Simulation summary

## Zr<sub>2</sub>SnTiO<sub>8</sub> (space group I-42m)
PBE results
remark: doubtful: the cell is unstable against strain in DFT
C<sub>11</sub>: 365.1 GPa
C<sub>12</sub>: 137.5 GPa
C<sub>13</sub>: 90.57 GPa
C<sub>33</sub>: 213.2 GPa
C<sub>44</sub>: 10.75 GPa

## Zr<sub>3</sub>Sn<sub>3</sub>N<sub>8</sub> (space group R3)
PET-OMAD-S (machine-learned potential) results
C<sub>11</sub>: 137.3 GPa
C<sub>12</sub>: 67.67 GPa
C<sub>13</sub>: 61.93 GPa
C<sub>33</sub>: 155.8 GPa
C<sub>44</sub>: 19.89 GPa

## K4SbNbO6 (space group P3)
MACE-MPA-0 (machine-learned potential) results
remark: doubtful: the cell is unstable against strain in DFT
C<sub>11</sub>: 45.32 GPa
C<sub>12</sub>: 79.78 GPa
C<sub>13</sub>: 3.55 GPa
C<sub>33</sub>: 106.0 GPa
C<sub>44</sub>: 5.83 GPa

## Co<sub>3</sub>Cu<sub>3</sub>Sn<sub>2</sub> (space group R3m)
PET-OMat-S (machine-learned potential) results
C<sub>11</sub>: 197.9 GPa
C<sub>12</sub>: 109.5 GPa
C<sub>13</sub>: 84.42 GPa
C<sub>33</sub>: 205.0 GPa
C<sub>44</sub>: 17.52 GPa

## Pb3ZnSSe3 (space group R3m)
PET-OMat-S (machine-learned potential) results
C<sub>11</sub>: 35.96 GPa
C<sub>12</sub>: 19.62 GPa
C<sub>13</sub>: 21.07 GPa
C<sub>33</sub>: 55.05 GPa
C<sub>44</sub>: -0.95 GPa

## LaScO<sub>3</sub> (space group P3m1)
PBE results
remark: doubtful: the cell is unstable against strain in DFT
C<sub>11</sub>: 181.8 GPa
C<sub>12</sub>: 135.2 GPa
C<sub>13</sub>: 63.69 GPa
C<sub>33</sub>: 110.5 GPa
C<sub>44</sub>: 54.18 GPa

## HfZr2TiSe8 (space group I-42m)
MACE-MPA-0 (machine-learned potential) results
C<sub>11</sub>: 98.05 GPa
C<sub>12</sub>: 84.74 GPa
C<sub>13</sub>: 44.26 GPa
C<sub>33</sub>: 104.8 GPa
C<sub>44</sub>: -25.72 GPa

## Cu<sub>2</sub>Se (space group Pn-3m)
r2SCAN results
C<sub>11</sub>: 55.40 GPa
C<sub>12</sub>: 58.04 GPa
C<sub>44</sub>: 0.61 GPa

## fcc Pt
GFN1-xTB (tight binding) results
C<sub>11</sub>: 196.5 GPa
C<sub>12</sub>: 191.9 GPa
C<sub>44</sub>: -23.34 GPa
lab value: C11 = 346.7 GPa (single crystal, 300 K), C12 = 254 GPa (fcc), C44 = 76.5 GPa (fcc)

## NaKO (space group F-43m)
SevenNet-0 (machine-learned potential) results
C<sub>11</sub>: 81.64 GPa
C<sub>12</sub>: 10.13 GPa
C<sub>44</sub>: -1.15 GPa

## Co (space group I4/mmm)
PBEsol results
remark: doubtful: the cell is unstable against strain in DFT
C<sub>11</sub>: 220.9 GPa
C<sub>12</sub>: 274.9 GPa
C<sub>13</sub>: 209.5 GPa
C<sub>33</sub>: 296.9 GPa
C<sub>44</sub>: 156.9 GPa

## Au<sub>2</sub>In (space group P6<sub>3</sub>/mmc)
PET-OMAD-S (machine-learned potential) results
C<sub>11</sub>: 102.2 GPa
C<sub>12</sub>: 141.7 GPa
C<sub>13</sub>: 81.53 GPa
C<sub>33</sub>: 165.2 GPa
C<sub>44</sub>: -0.12 GPa

## PbGeO<sub>2</sub> (space group P4/nmm)
rev-vdW-DF2 results
C<sub>11</sub>: 82.72 GPa
C<sub>12</sub>: 82.81 GPa
C<sub>13</sub>: 13.46 GPa
C<sub>33</sub>: 30.55 GPa
C<sub>44</sub>: 19.68 GPa

## GeO (space group P4/nmm)
rVV10 results
remark: doubtful: the cell is unstable against strain in DFT
C<sub>11</sub>: 97.88 GPa
C<sub>12</sub>: 113.5 GPa
C<sub>13</sub>: 12.99 GPa
C<sub>33</sub>: 35.72 GPa
C<sub>44</sub>: 21.54 GPa

## KFe<sub>2</sub>Sb<sub>2</sub> (space group I4/mmm)
MACE-MPA-0 (machine-learned potential) results
C<sub>11</sub>: 44.57 GPa
C<sub>12</sub>: 63.67 GPa
C<sub>13</sub>: 36.13 GPa
C<sub>33</sub>: 74.09 GPa
C<sub>44</sub>: 25.52 GPa

## Pt<sub>2</sub>MnGa (space group Fm-3m)
MACE-MPA-0 (machine-learned potential) results
remark: doubtful: the cell is unstable against strain in DFT
C<sub>11</sub>: 147.0 GPa
C<sub>12</sub>: 206.7 GPa
C<sub>44</sub>: 65.56 GPa

## Gd2O3 (space group P-3m1), on the lattice of La2O3
PBEsol results
C<sub>11</sub>: 133.9 GPa
C<sub>12</sub>: 56.36 GPa
C<sub>13</sub>: 37.75 GPa
C<sub>33</sub>: 108.2 GPa
C<sub>44</sub>: 36.12 GPa
highest spin magnetic moment among all atomic sites: 6.811 Bohr magnetons

## delta-TiH<sub>2</sub>
SevenNet-l3i5 (machine-learned potential) results
remark: doubtful: the cell is unstable against strain in DFT
C<sub>11</sub>: 158.3 GPa
C<sub>12</sub>: 162.6 GPa
C<sub>44</sub>: 27.65 GPa

## Bi<sub>2</sub>S<sub>2</sub>Se (space group P-3m1)
PBE+D3(BJ) results
remark: doubtful: the cell is unstable against strain in DFT
C<sub>11</sub>: 15.20 GPa
C<sub>12</sub>: 24.17 GPa
C<sub>13</sub>: 18.66 GPa
C<sub>33</sub>: 32.10 GPa
C<sub>44</sub>: -3.81 GPa

## MoPtSi (space group I4mm)
PET-OMAD-S (machine-learned potential) results
C<sub>11</sub>: 191.7 GPa
C<sub>12</sub>: 308.6 GPa
C<sub>13</sub>: 220.6 GPa
C<sub>33</sub>: 312.5 GPa
C<sub>44</sub>: 125.8 GPa

## LaBi2FeO6 (space group R3)
PET-OMat-S (machine-learned potential) results
C<sub>11</sub>: 137.9 GPa
C<sub>12</sub>: 114.6 GPa
C<sub>13</sub>: 50.26 GPa
C<sub>33</sub>: 99.20 GPa
C<sub>44</sub>: 25.27 GPa

## TiV<sub>2</sub>RuO<sub>6</sub> (space group R3)
PET-OMat-S (machine-learned potential) results
C<sub>11</sub>: 4.23 GPa
C<sub>12</sub>: 396.1 GPa
C<sub>13</sub>: 163.9 GPa
C<sub>33</sub>: 275.0 GPa
C<sub>44</sub>: 42.22 GPa

## LaTe (space group Fm-3m), in the unit cell of LaSe
PET-OMAD-S (machine-learned potential) results
C<sub>11</sub>: 342.2 GPa
C<sub>12</sub>: 43.25 GPa
C<sub>44</sub>: -2.93 GPa

## ScBiO<sub>2</sub>S (space group I4mm)
MACE-MPA-0 (machine-learned potential) results
C<sub>11</sub>: 186.5 GPa
C<sub>12</sub>: 58.55 GPa
C<sub>13</sub>: 32.17 GPa
C<sub>33</sub>: 142.2 GPa
C<sub>44</sub>: -95.38 GPa